Calculated properties

[r²SCAN+rVV10 on r²SCAN geometries] RuO2 [No. 136], (001) cleavage, rutile-type structure, cut between atomic planes 1.55 Å apart, with Ru and O outermost on both sides (remark: not checked against measurements; alternating moments, which are left out, would lower it): unrelaxed cleavage energy (total for both faces) = 5.77 J m⁻², rigid-block cohesive strength estimated at the separation of maximum traction in r2SCAN = 48.5 GPa